According to r2SCAN+rVV10, fcc palladium has a bulk modulus of 196 GPa. Experimentally, it has a bulk modulus of 180.8 GPa (fcc).
At the SevenNet-l3i5 (machine-learned potential) level, PtCdPb in P-43m shows a bulk modulus of 68 GPa.
According to PBEsol, Hg2Zn2S3Se in P3m1 has a bulk modulus of 63 GPa.
At the PET-OMAD-S (machine-learned potential) level, Sc3Al2InN6 in P-1 (P-1 order with 43% unlike pairs) shows a bulk modulus of 198 GPa.
According to PBE, HfZrC2 in P4/mmm has a bulk modulus of 229 GPa.
According to r2SCAN, fluorite-type Al2Pt in Fm-3m has a bulk modulus of 143 GPa.
At the SevenNet-l3i5 (machine-learned potential) level, ScInGa2O6 in R3 shows a bulk modulus of 160 GPa.
According to PET-OMat-S (machine-learned potential), GaAlNSb in Pm has a bulk modulus of 79 GPa.
According to PBEsol, CsPbI3 in Pm-3m has a bulk modulus of 17 GPa. As measured, CsPbI3 (orthorhombic Pnma) has a bulk modulus of 27.7 GPa (298 K, synchrotron XRD).
At the PBEsol level, yttrium scandate in R-3 shows a bulk modulus of 164 GPa.
According to PBE+D3(BJ), BiSbSTe2 in R3m has a bulk modulus of 40 GPa.
According to SevenNet-l3i5+D3(BJ) (machine-learned potential), scandium aluminate in R3 (R3 order with 71% unlike pairs) has a bulk modulus of 200 GPa. As measured, ScAlO3 (orthorhombic perovskite, Pnma) has a bulk modulus of 218 GPa (298 K).
According to SevenNet-0 (machine-learned potential), TaNbTiN3 in Amm2 has a bulk modulus of 312 GPa.
At the MACE-MPA-0 (machine-learned potential) level, PdNiSi4 in R-3m (remark: doubtful: it relaxed to a cell whose proportions differ from the given one's by over 8%) shows a bulk modulus of 147 GPa.
According to PBEsol, In2Ga2P3Sb in Amm2 has a bulk modulus of 64 GPa.
According to SevenNet-l3i5 (machine-learned potential), IrCoNiSi6 in Imm2 has a bulk modulus of 154 GPa.